Calculated properties

According to OFR2, As₄Ga₂SiZn (space group I4̄2m, no. 121) ((100) biaxial strain, ε = -2%) has a mean atomic volume of 21.3 Å³ per atom.

According to LAK, CsInS2 (space group R-3m) has a mean atomic volume of 27.9 Å³ per atom.

At the r2SCAN meta-GGA level, B4 magnesium selenide ((101̄0) biaxial strain, ε = -4.5%) shows a mean atomic volume of 25.1 Å³ per atom.

At the DFT (PBEsol) level, Zr2Pt2GaAs (space group I-42d) shows a mean atomic volume of 19.3 Å³ per atom.